Simulation summary

a single W adatom on Ta(110) with Ru in a quarter of its top layer by GGA-PBEsol (remark: the same calculation in r2SCAN+rVV10 missed its lab check on metal adatoms; the added element's arrangement is assumed) -> ΔE_ads from the free atom (negative = exothermic) -7.331 eV